## σ-Ta2Al (space group P42/mnm), at 10 GPa
revTPSS results
density of states within about 0.4 eV of the Fermi level: 0.600 states/eV per atom

## monoclinic NbTi$_{3}$O$_{8}$ (space group C2/m, #12), +1.5% (001) biaxial strain
PBE results
remark: doubtful
density of states within about 0.4 eV of the Fermi level: 0.362 states/eV per atom
spin polarisation near the Fermi level: 31.41 %

## monoclinic AgBi$_{2}$ (space group P2$_{1}$/c, #14), cell parameters taken from AgSb$_{2}$
PBEsol results
density of states within about 0.4 eV of the Fermi level: 0.433 states/eV per atom

## CuIn5O8 (space group F-43m), +1% uniaxial strain along [001]
PBE results
density of states within about 0.4 eV of the Fermi level: 0.231 states/eV per atom
energy relative to the unstrained cell: 0.362 meV/atom
uniaxial stress, positive in tension: 0.932 GPa

## rhombohedral Pb$_{3}$SiS$_{8}$ (space group R$\bar{3}$m, #166), +0.8% (0001) biaxial strain
LDA results
density of states within about 0.4 eV of the Fermi level: 0.339 states/eV per atom
energy relative to the unstrained cell: 0.426 meV/atom
mean in-plane stress, positive in tension: 0.432 GPa

## monoclinic Zr$_{3}$W$_{3}$C$_{5}$ (space group Cm, #8)
vdW-DF2 results
density of states within about 0.4 eV of the Fermi level: 0.376 states/eV per atom

## monoclinic Ti$_{3}$WGe$_{3}$Si$_{5}$ (space group P2, #3)
PBE results
density of states within about 0.4 eV of the Fermi level: 0.341 states/eV per atom

## monoclinic VW$_{3}$S$_{2}$Se$_{6}$ (space group Pm, #6)
r2SCAN+rVV10 results
remark: doubtful
density of states within about 0.4 eV of the Fermi level: 0.255 states/eV per atom

## orthorhombic ordered Hf$_{0.5}$Ti$_{0.5}$VO$_{4}$ (space group Cmm2, #35)
PBEsol results
density of states within about 0.4 eV of the Fermi level: 0.372 states/eV per atom
spin polarisation near the Fermi level: 89.03 %
largest spin moment on one atom: 1.000 μB

## trigonal TiMo$_{3}$Se$_{4}$Te$_{4}$ (space group P3m1, #156)
PBE+rVV10L results
density of states within about 0.4 eV of the Fermi level: 0.339 states/eV per atom

## tetragonal Ba$_{2}$CoS$_{2}$Br$_{2}$ (space group I4/mmm, #139), spin-polarized, FM
revPBE results
density of states within about 0.4 eV of the Fermi level: 0.544 states/eV per atom
spin polarisation near the Fermi level: -80.49 %
largest spin moment on one atom: 1.873 μB

## monoclinic WCr$_{2}$B$_{3}$ (space group C2/m, #12)
r2SCAN results
density of states within about 0.4 eV of the Fermi level: 0.557 states/eV per atom

## trigonal HfNb$_{2}$Mo$_{3}$N$_{6}$ (space group P3m1, #156)
r2SCAN results
density of states within about 0.4 eV of the Fermi level: 0.382 states/eV per atom

## orthorhombic NbMnIrNi (space group Pmm2, #25), +0.5% uniaxial strain parallel to [100]
PBEsol results
density of states within about 0.4 eV of the Fermi level: 0.954 states/eV per atom
largest spin moment on one atom: 2.697 μB
energy relative to the unstrained cell: 0.208 meV/atom
uniaxial stress, positive in tension: 1.299 GPa

## trigonal TaSiC$_{2}$ (space group P3m1, #156), P3m1-ordered, unlike-pair fraction 25%
PBEsol results
remark: doubtful: the average over energy may be far from the value at the Fermi level itself, and can even change the other way
density of states within about 0.4 eV of the Fermi level: 0.259 states/eV per atom

## cubic Fe$_{3}$N$_{4}$ (space group Fd$\bar{3}$m, #227)
AM05 results
density of states within about 0.4 eV of the Fermi level: 0.728 states/eV per atom
spin polarisation near the Fermi level: -25.53 %
largest spin moment on one atom: 1.329 μB